Q: What does r²SCAN with spin–orbit coupling + Boltzmann transport with a constant mean free path give for 4H hexagonal Ag (r2SCAN-relaxed structure) (remark: the same calculation in r2SCAN missed its lab check)?
A: The ordinary RH at 295 K (H ∥ a, low-field limit, negative if electron-like) is -0.940 ×10⁻¹⁰ m³/C, the 295 K low-field ordinary Hall coefficient (B along c, electrons negative, holes positive) is -0.535 ×10⁻¹⁰ m³/C and the orientationally averaged weak-field ordinary Hall coefficient at 295 K is -0.805 ×10⁻¹⁰ m³/C.

Task: estimate the ωB97M-V without VV10//ωB97X-D3(BJ) result for gaseous GaEtCl (name: chloro(ethyl)gallium).
Answer: electric dipole moment 2.87 D

Q: What does DFT-r2SCAN give for a V_O filled by one H in amorphous In-Ga-O, In:Ga = 2:1 (total charge -1, r(H–In)₁ = 1.86 Å, r(H–In)₂ = 2.11 Å, r(H···O) = 2.47 Å to the nearest O) (remark: a learned potential made the glass; this method's wavenumbers just missed their lab check)?
A: The highest H vibrational frequency in the harmonic approximation is 1347 cm⁻¹ and the Bader net charge on hydrogen is -0.48 e.

Q: What does RPBE give for P substituting for Si at the (103)[010] symmetric tilt grain boundary in C11b WSi2 (one solute atom per 1.00 nm²) (remark: not checked against measurements)?
A: The E_seg at the most stable segregation site, relative to a substitutional site in bulk WSi2 (negative if bound) is -0.20 eV.

Task: estimate the LAK on r²SCAN geometries result for an O atom (bonded to 2 In and 1 Zn at 1.88 to 2.09 Å) in non-crystalline InGaZnO4 (pristine structure from quench run 2) (remark: such values missed their lab check; a learned potential made the glass).
Answer: ¹⁷O quadrupolar coupling constant C_Q 4.89 MHz

Q: What does RPBE//rev-vdW-DF2 give for the Zn(C2H5)2F* fragmentation step giving Zn(C2H5)F* + C2H5* on an W(110) slab (remark: an adsorbate has partly split)?
A: The energy barrier for the surface reaction from the adsorbed initial state is 0.01 eV.

Q: What does RPBE on rescaled r²SCAN geometries give for an unsupported (110) film with a thickness of 0.94 nm, made of Nb (#229) (4-atomic-layer film with current flowing along [001] at 300 K) (remark: not checked against measurements)?
A: The ballistic conductance divided by width (Gb/W) is 19.8 G₀/nm, the ballistic conductance per unit area is 1.62 ×10¹⁵ S/m², the ballistic conductance per unit area relative to bulk is 0.856 and the electrical conductivity normalized to the bulk value for the same constant relaxation time is 0.793.

Task: estimate the LAK on r²SCAN geometries result for an O atom (bonded to 1 In, 1 Ga and 1 Zn; 3.27 Å from the defect) at an O vacancy holding two H (charge +2; as one H on metal and a hydroxyl; the missing O was bonded to 2 In and 1 Zn; nearest metals In at 1.9 Å, Zn at 2.3 Å, In at 2.6 Å, Ga at 2.9 Å and Ga at 3.3 Å) in non-crystalline In–Ga–Zn oxide with [In]:[Ga]:[Zn] = 3:2:1 (remark: such values missed their lab check; a learned potential made the glass).
Answer: ¹⁷O quadrupolar coupling constant C_Q 5.69 MHz

Task: estimate the DFT-r2SCAN result for a Zn–H defect pair (Zn(Al)–H(i)) in alpha-Al2O3 (#167) (q = 0) (remark: such values missed their lab check, which had only other elements).
Answer: initial-state Al 2p core-level binding energy shift relative to the pristine crystal for an atom 2.5 Å from the defect center 0.17 eV, initial-state Al 2p core-level binding-energy shift relative to the perfect crystal (single atom 2.6 Å from the defect center, lower value of the 2 inequivalent sites at that distance) -0.04 eV, initial-state Al 2p core-level binding energy shift relative to the pristine crystal for an atom 2.6 Å from the defect center (higher value of 2 inequivalent site types at that distance) 0.03 eV, initial-state Al 2p core-level binding energy shift relative to the pristine crystal for an atom 2.7 Å from the defect center -0.03 eV and initial-state Al 2p core-level binding energy shift relative to the pristine crystal for an atom 3.0 Å from the defect center 0.06 eV

Q: What does RPBE ΔSCF on r²SCAN+rVV10 geometries give for a C atom (bonded to 3 H and C) of intact adsorbed EtI on Mo(110)-(2×1)-O (θ = 1/2, 3-fold hollow sites) (coverage 0.89 × 10¹⁴ cm⁻²) (remark: its lab check passed, but had no case like this)?
A: The carbon 1s electron binding energy below the Fermi level after calibration against a single experimental peak is 285.06 eV.

Task: estimate the ωB97M-V//ωB97X-D3(BJ) result for gaseous WCl2Br3 (name: tribromodichlorotungsten).
Answer: W 5d contribution to the orbital occupied by the extra electron at the optimized anion geometry 66 %, Br 4p contribution to the orbital occupied by the extra electron at the optimized anion geometry 19 %, Cl 3p contribution to the orbital occupied by the extra electron at the optimized anion geometry 11 % and r_rms of the extra electron's orbital in the relaxed anion 1.8 Å

Q: What does DFT-HSE06 give for Zr-site Gd (Gd(Zr)) in polar orthorhombic O2Zr (remark: the host's gap may be too narrow; not checked against measurements; 4f levels left out)?
A: The (-/+) thermodynamic transition level above the valence band edge is 0.81 eV and the (-/+) thermodynamic transition level below the conduction band edge is 4.72 eV.

Q: What does DFT-r2SCAN give for clean, atomically flat CsCl-type RhAl(110) surface (surface cell area 100 Å²) (remark: not checked against measurements)?
A: The share of surface-reflected electrons that conserve k∥ is 1 and the share of reflected electrons that change band is 0.02.

Task: estimate the DFT-r2SCAN result for interstitial Ru (Ru(i)) in tetragonal GeO2.
Answer: d_min(Ru–O), q = +4 1.87 Å, d_min(Ru–O), q = +3 1.95 Å, d_min(Ru–O), q = +2 1.97 Å and d_min(Ru–O), q = +1 1.97 Å

Task: estimate the ωB97X-D3(BJ) result for gaseous SiHClBr⁺ (singlet, cation of: bromochlorosilyl radical).
Answer: zero-point energy correction 0.315 eV

Q: What does r²SCAN+rVV10 give for the P42/nmc tetragonal modification of Hf0.5Zr0.5O2 (film constrained in plane to the (111) net of the polar phase, biaxially strained by -3%, own lowest-energy orientation, alloy modeled by one Hf16Zr16O64 SQS) (remark: the tetragonal cell is distorted, and is tetragonal only on average)?
A: The ⟨Z*⟩ of Hf is 5.07 e, the ⟨Z*⟩ of Zr is 5.16 e and the ⟨Z*⟩ of O is -2.56 e.